Formula, Symmetry, System, Theory, Result
PtPI, P3m1, "sheet, 2 layers", PBE+D3(BJ), average nearest-neighbor distance 2.551 angstrom; average layer spacing d_avg 5.401 angstrom
zinc-blende gallium arsenide(110) surface, "F-43m, No. 216", 22.0 Å thick film, DFT-PBEsol, average nearest-neighbor distance 2.456 angstrom; film thickness (nucleus to nucleus) 20.61 angstrom; minimum interatomic distance 2.434 angstrom
LaRhSi3(100) surface, "I4mm, No. 107", 12.7 Å thick film, DFT-PBEsol, average nearest-neighbor distance 2.505 angstrom; film thickness (nucleus to nucleus) 10.61 angstrom; minimum interatomic distance 2.292 angstrom
MgZn5O6, P31m, "(10-10) surface, 9.9 Å film", DFT-PBE, average nearest-neighbor distance 1.949 angstrom; film thickness (nucleus to nucleus) 8.258 angstrom; minimum interatomic distance 1.881 angstrom
Cs2SnBrCl5(100) surface, "I4mm, No. 107", 3.7 Å thick film, DFT-PBEsol, average nearest-neighbor distance 2.691 angstrom; film thickness (nucleus to nucleus) 3.450 angstrom; minimum interatomic distance 2.452 angstrom
ZrSnN2Cl2, C2/m, "sheet, 2 layers", PBE+D3(BJ), average nearest-neighbor distance 2.312 angstrom; separation of the outermost nuclei along the surface normal 15.92 angstrom; average layer spacing d_avg 9.448 angstrom
Cu2TlTe2, I4/mmm, "(100) surface, 5.9 Å film", DFT-PBEsol, average nearest-neighbor distance 2.669 angstrom; film thickness (nucleus to nucleus) 4.419 angstrom; minimum interatomic distance 2.419 angstrom
ordered CuIn0.5Ga0.5O2(11-20) surface, "P-3m1, No. 164", 8.0 Å thick film, DFT-PBE, average nearest-neighbor distance 1.908 angstrom; film thickness (nucleus to nucleus) 6.737 angstrom; minimum interatomic distance 1.840 angstrom